When Al-terminated Al3Ta(110): AlH3(N(CH3)3)* -> AlH2(N(CH3)3)* + H* is calculated with harmonic transition-state theory on optB88-vdW//rev-vdW-DF2 (remark: the same calculation in rev-vdW-DF2 missed its lab check on barriers; the saddle is mainly another motion than the bond's breaking), the log₁₀ of the forward rate constant kf (s⁻¹) at 200 °C is 9.6, the log₁₀ of the forward rate constant kf (s⁻¹) at 300 °C is 10.3, the log₁₀ of the forward rate constant kf (s⁻¹) at 400 °C is 10.8 and the log10 of the reactive sticking probability at 300 °C is 0.0.
When SiF2CH3* dissociation into CH3* and SiF2* on Mo(110) is calculated with harmonic transition-state theory on rev-vdW-DF2 (remark: this method missed its lab check on barriers), the log₁₀ of the forward rate constant kf (s⁻¹) at 200 °C is 6.9, the log₁₀ of the forward rate constant kf (s⁻¹) at 300 °C is 7.8, the log₁₀ of the forward rate constant kf (s⁻¹) at 400 °C is 8.5 and the log10 of the reverse rate coefficient in s⁻¹ per surface site at 300 °C, for unit coverages of the reacting species is 6.2.
When dissociation of adsorbed CH3CHNCH3 into CH3CNCH3* and H* on Al-terminated RuAl(100) is calculated with harmonic transition-state theory on optB88-vdW//rev-vdW-DF2 (remark: the same calculation in rev-vdW-DF2 missed its lab check on barriers), the log₁₀ of the forward rate constant kf (s⁻¹) at 200 °C is 9.9, the log₁₀ of the forward rate constant kf (s⁻¹) at 300 °C is 10.6, the log₁₀ of the forward rate constant kf (s⁻¹) at 400 °C is 11.0, the log10 of the reverse rate coefficient in s⁻¹ per surface site at 300 °C, for unit coverages of the reacting species is 8.0 and the log10 of the reactive sticking probability at 300 °C is 0.0.
When the reaction TiCpN* + H* → TiN* + CpH* on N/Ti-terminated TiN(100) is calculated with harmonic transition-state theory on r²SCAN+rVV10//rev-vdW-DF2 (remark: the same calculation in rev-vdW-DF2 missed its lab check on barriers; only an estimate, as no saddle converged), the log10 k_fwd (s⁻¹ per site, unit coverages) at 200 °C is -12.4, the log10 k_fwd (s⁻¹ per site, unit coverages) at 300 °C is -7.9, the log10 k_fwd (s⁻¹ per site, unit coverages) at 400 °C is -4.7 and the log10 of the reverse rate coefficient in s⁻¹ per surface site at 300 °C, for unit coverages of the reacting species is 11.8.